Calculated properties

With MACE-MPA-0 (machine-learned potential), we obtain for LaZrN2 (#166) a volume per atom of 14.7 A^3/atom.
With vdW-DF2, we obtain for TaNb3Ni2 (Amm2) an electronic density of states near the Fermi level (within about 0.2 eV) of 0.830 states/eV per atom.